Computed values

r2SCAN with HSE06 band edges gives a LaPt2 contact to AlN(0001) (remark: this method failed its lab check) an n-type SBH of 2.52 eV and a p-type SBH of 3.09 eV.
r2SCAN+rVV10 with HSE06 band edges predicts that an α-V3S(110)/tetragonal AgInS2(110) Schottky contact (remark: this method failed a lab check: a barrier's change between two metals on one substrate) has an n-type SBH of 0.10 eV and a p-type SBH of 1.36 eV.